Formula	Symmetry	System	Functional	Remark	Result
Pca21-phase HfO2 doped with 3.12% La and 3.12% Gd (cation-site basis) and containing 1.56% compensating O vacancies (O-site basis)	-	0 GPa, Hf30LaGdO63 quasirandom supercell, single configuration	r2SCAN+rVV10	-	effective coordination number (ECN) of O 3.4; average bond length of O 2.134 Å
dried amorphous SiO2, with strained, exposed Si and 1.4 free OH per nm²	-	surface Si atom (bonded to 3 O, and to O of the adsorbate; 1.0 Å below the adsorbate-free surface's top heavy atom) beside reacted benzaldehyde (inserted into a surface Si-O bond), coverage 0.69 per nm²	PBEsol ΔSCF on r2SCAN+rVV10 geometries	its lab check passed, but had no case like this; one small patch, and a learned potential made the glass; the surface is metastable, as it has a lower form; other products may be lower	Si 2p3/2 BE (vs. E_vac of the adsorbate-free surface, one-point calibration to experiment) 108.48 eV; silicon 2p3/2 core-electron binding energy shift (ΔCEBE) from the same level in the substrate -0.09 eV
gas-phase dissociative ionization e⁻ + InMePh → InMe + Ph⁺ + 2 e⁻	-	-	CCSD(T)//ωB97X-D3(BJ)	not checked against measurements	thermodynamic threshold (T = 0 K) 9.77 eV
vacant N site near the boundary between Al2O3 and GaN(0001)	-	1.5 Å from the Al2O3/Ga-face GaN(0001) interface (interface 1), on the GaN side	DFT (r2SCAN)	one site in one model; a metastable level in HSE06; the same calculation in HSE06 missed its lab check	defect transition level (0/-1) above EV of GaN 2.16 eV
gaseous Ga(O2CH)⁺	-	doublet, cation of: (formato)gallium	ωB97X-D3(BJ)	-	centre-to-ligand Ga–O distance 1.964 Å; O–Ga–O angle 68 degrees
bixbyite In2O3	-	iron in an interstitial position (Fe_i)	DFT (r2SCAN)	-	net atomic charge of Fe from Bader analysis, defect charge state +4 1.77 e; net atomic charge of Fe from Bader analysis, defect charge state +3 1.70 e; net atomic charge of Fe from Bader analysis, defect charge state +2 1.32 e
single Au adatom on a freestanding 1T-SnSe2 monolayer	-	-	hybrid DFT (HSE06)	such values missed their lab check	(1+/0) level relative to the valence band maximum 1.07 eV; (1+/0) level's depth below the conduction band minimum 0.45 eV; vacuum-referenced (+1/0) charge transition level -5.50 eV
short-circuited Fe(001)/BaTiO3(001)/Fe(001) capacitor with a tetragonal P4mm film	-	17 cation planes thick, ending in TiO2, bcc Fe strained to fit the film, abrupt single-domain model, planes counted from the interface that the polarization points away from	r2SCAN+rVV10	not checked against measurements	out-of-plane polar cation–anion displacement δz in cation plane 7 0.13 Å; out-of-plane polar cation–anion displacement δz in cation plane 8 0.11 Å; out-of-plane polar cation–anion displacement δz in cation plane 9 0.13 Å; out-of-plane polar cation–anion displacement δz in cation plane 10 0.11 Å; out-of-plane polar cation–anion displacement δz in cation plane 11 0.13 Å; out-of-plane polar cation–anion displacement δz in cation plane 12 0.10 Å
Si	-	silver on a lattice site (AgSi), charge -1, spin 1, about C3v symmetry, nucleus: Si with 4 Si at 2.36 Å, 7.69 Å from the atom with the most spin, mean of 6 alike	PBEsol on HSE06 geometries	the ground state is unsure	∫(ρ↑ − ρ↓) dV over the atom's Voronoi cell 0.016 electrons
gaseous CoFCl2	-	name: dichlorofluorocobalt	ωB97X-D3(BJ)	-	zero-point energy correction 0.123 eV
amorphous InGaZnO4 of low density (5.53 g/cm³)	-	In atom (bonded to 5 O at 2.08 to 2.17 Å), defect-free, quenched sample 1	LAK on r2SCAN geometries	such values missed their lab check, which had only other elements; a learned potential made the glass	C_Q (e²qQ/h) of ¹¹⁵In -180 MHz
gas-phase dissociation Mo(O)EtCl⁺ → MoOCl⁺ + C2H5	-	-	ωB97M-V//ωB97X-D3(BJ)	not checked against measurements	dissociation energy (T = 0 K) 3.32 eV
breakup of surface-bound SiF2 into surface-bound SiF and F fragments on (021)-oriented, Si-terminated C49 TiSi2 (crystal axes chosen so that a < c < b)	-	-	harmonic transition-state theory on RPBE//rev-vdW-DF2	-	lg(k_fwd/s⁻¹) at 200 °C 4.0; lg(k_fwd/s⁻¹) at 300 °C 5.5; lg(k_fwd/s⁻¹) at 400 °C 6.6; log10 of the reverse rate coefficient in s⁻¹ per surface site at 300 °C, for unit coverages of the reacting species 5.6; log10 of the reactive sticking probability at 300 °C 0.0
hydroxylated wurtzite ZnO(0001), with 5.6 bridging OH per nm²	-	band of the antisymmetric Si-C stretch of CH3 bonded to Si (mixed with the rock of CH3 bonded to Si; one mode per cell) at the reacting site after the step O-H* + SiMe3(NMe2) → O-SiMe3* + HNMe2, 1.1 nm² cell	DFT (PBEsol)	not checked against measurements; the slab has an unscreened polarization field; the product may have lower forms	infrared intensity per cell for polarization perpendicular to the surface 0.1 km/mol
a-GaZnO (Ga:Zn = 1:1)	-	Zn atom (bonded to 4 O; 3.46 Å from the defect) at interstitial H (charge -1; as a hydroxyl; nearest metals Ga at 2.4 Å, Zn at 2.4 Å, Zn at 2.7 Å, Zn at 3.1 Å and Zn at 3.2 Å)	LAK on r2SCAN geometries	such values missed their lab check; a learned potential made the glass; metals trap two of the electrons, and in HSE06 such forms are almost never as stable as charge +1; includes a lasting rearrangement of the glass	C_Q(⁶⁷Zn) 28.7 MHz
wurtzite AlN	P63mc	interstitial N next to interstitial N, charge 0	DFT (r2SCAN)	such values missed their lab check	initial-state N 1s BE shift vs. pristine bulk (one atom at 0.6 Å from the defect center, lower-valued of 2 distinct environments there) 1.72 eV; initial-state N 1s core-level binding energy shift relative to the pristine crystal for an atom 0.6 Å from the defect center (higher value of 2 inequivalent site types at that distance) 3.77 eV; initial-state N 1s core-level binding energy shift relative to the pristine crystal for an atom 1.7 Å from the defect center 0.97 eV; initial-state N 1s BE shift vs. pristine bulk (one atom at 2.4 Å from the defect center, lower-valued of 2 distinct environments there) -0.57 eV; initial-state N 1s core-level binding energy shift relative to the pristine crystal for an atom 2.4 Å from the defect center (higher value of 2 inequivalent site types at that distance) 0.12 eV; initial-state N 1s core-level binding energy shift relative to the pristine crystal for an atom 2.6 Å from the defect center 0.07 eV
a free-standing (-101) film of 8 cation layers cut from monoclinic (P21/c) ZrO2	-	with 1 × (O added as a peroxide) on each face per 35 Å² cell	r2SCAN+rVV10	not checked against measurements	ECoN in cation layer 1 (numbered from the side with the higher vacuum level) 5.6; ECoN in cation layer 2 (numbered from the side with the higher vacuum level) 6.8; ECoN in cation layer 3 (numbered from the side with the higher vacuum level) 6.7; ECoN in cation layer 4 (numbered from the side with the higher vacuum level) 6.8; ECoN in cation layer 5 (numbered from the side with the higher vacuum level) 6.8; ECoN in cation layer 6 (numbered from the side with the higher vacuum level) 6.7
2H-WSe2	-	boron in an interstitial position (B_i)	DD-RSH-CAM	a lower state may be missing; a charge may not be stable; this method missed its lab check	(1+/0) level relative to the valence band maximum 0.58 eV; (1+/0) level's depth below the conduction band minimum 0.93 eV; (0/1−) level relative to the valence band maximum 0.80 eV; (0/1−) level's depth below the conduction band minimum 0.71 eV
Rh(CH2CHCH2)3_ads on rhodium (211)	-	-	rev-vdW-DF2	some starts fell apart, so it may be short-lived	shortest bond from adsorbate Rh to surface Rh 2.63 Å; closest C(ads)–Rh(surf) contact 2.07 Å; closest H(ads)–Rh(surf) contact 1.93 Å; d_max(Rh-C) within the adsorbate 2.23 Å; d_max(C-C) within the adsorbate 1.49 Å; internal C-H bond length of the adsorbate 1.14 Å
TaRhTe4	Pmn21	r2SCAN structure, axes a < b < c	HSE06 + Boltzmann transport with a constant mean free path	not checked against measurements; without dispersion, so weakly bound layers or chains may lie too far apart; its Fermi surface is small, so slight doping could change this greatly; this method found a gap on its coarse mesh, which may be false	transverse ordinary magnetoresistance Δρ/ρ0 (three-axis mean, B × mean free path = 100 T·nm) 7.0 %; transverse ordinary magnetoresistance Δρ/ρ0 (three-axis mean, B × mean free path = 1000 T·nm) 210 %; longitudinal orbital magnetoresistance Δρ/ρ at Bℓ = 100 T nm, averaged over three axes 2.6 %; longitudinal orbital magnetoresistance Δρ/ρ at Bℓ = 1000 T nm, averaged over three axes 12 %
non-crystalline Al2O3 with 7.2 surface OH groups per square nanometer	-	reaction OH* + benzotriazole → C6H4N3* + H2O, cell footprint 1.11 nm², gas pressure set to 10 Pa	transition-state theory on r2SCAN+rVV10	this method missed its lab check on sticking probabilities; a higher saddle may lie on the way; one patch of a glass that a learned potential made; other bonds change too; the slab has a lower form	log kb (base 10, backward reaction, s⁻¹) at 250 °C 13.0; log10 of the reaction probability per impingement at T = 250 °C -0.2
monoclinic HfO2(-111) hydroxylated to 2.3 bridged and 2.3 terminal OH groups/nm²	-	C atom (bonded to 4 C) of intact adsorbed tBuCOOH, adsorbed at a surface density of 0.76 × 10¹⁴ per cm²	r2SCAN ΔSCF on r2SCAN+rVV10 geometries	its lab check passed, but had no case like this; at best metastable, as a reacted form is lower	C 1s BE (vs. E_vac of the adsorbate-free surface, one-point calibration to experiment) 290.72 eV
the reaction Al(N(CH3)2)3* → Al(N(CH3)2)2* + N(CH3)2* on Al-terminated Al3Ti(110)	-	-	r2SCAN+rVV10//rev-vdW-DF2	this method puts whole depositions too far uphill	surface reaction energy ΔE, each adsorbate in its own cell -0.44 eV
an adlayer of PF3 on Co/Si-terminated CoSi(100)	-	1.17 nm² cell	rev-vdW-DF2	not checked against measurements; at best metastable in rev-vdW-DF2; a forced packing, past saturation	average binding energy per adsorbate at 6.0 per nm², with negative meaning bound -1.30 eV